Simulation summary

Within PBEsol, Rb2ZrBr3Cl3 (Fmm2) is found to have a relative permittivity ε<sub>r</sub> (electronic contribution, averaged over directions) of 3.355 and an isotropically averaged refractive index n(λ → ∞) of 1.832.

The (100) surface of CuSbSe (Pmn21) (7.7 Å film) was studied in v2-sregTM, where its average DOS within approximately ±0.2 eV of the Fermi level equals 0.302 states/eV per atom.